Computed values

Compound	Symmetry	System	Theory	Remark	Result
(100)-oriented CdSn2Te3 surface	I4/mmm, No. 139	film thickness 4.4 Å	r²SCAN	-	γ_surf 0.14 J m-2
ZnSiSb2	I-42d	(110) surface, 10.7 Å film	LDA	doubtful: it includes the strain energy of another functional's geometry	γ_surf 0.73 J m-2
Ta5V2C7	R-3m	N substituting for C (site 3 of 4), 4.76% N	HSE06	-	average DOS within approximately ±0.4 eV of the Fermi level 0.288 states/eV per atom
(11-20)-oriented NiAgCu2 surface	R3m, No. 160	film thickness 3.9 Å	PBEsol	-	average nearest-neighbor distance 2.428 angstrom; film thickness (nucleus to nucleus) 3.005 angstrom; separation of the closest pair of atoms 2.195 angstrom
ZrPt6Zn5	C2/m	neutral Pt vacancy (next to 4 Pt, 7 Zn and 1 Zr), 36-atom cell	PBEsol	-	average DOS within approximately ±0.4 eV of the Fermi level 0.286 states/eV per atom
Ni2AuCu8	-	(001) film, thickness t ≈ 11 Å (ordered-cell indices)	r²SCAN	-	vacuum work function 4.44 eV
BaGd2O4	Fd-3m, No. 227	neutral Ba_i defect, 28-atom simulation cell	TASK	doubtful: a label or description may not fit the structure that was computed	computed width of the largest electronic gap close to E_F 2.943 eV
Ti6WIr5	Cmmm, No. 65	-	r²SCAN	-	formation energy -0.83 eV per atom